First-principles data

near-interface O dangling-bond defect backed by a single Ge, for GeO₂ on Ge(110), 1.6 Å into the amorphous GeO2 from interface 1 / HSE06 hybrid DFT (remark: one site in one model; shallow levels aren't counted; the defect moves or rebonds away from this site; a nearby site is lower; a lower state of another sort isn't counted; its rebonding leaves an atom further out short of a bond) / stable charge state q for EF = EV (Ge): 0.00 e / charge state of lowest formation energy at the Ge conduction band minimum: -1 e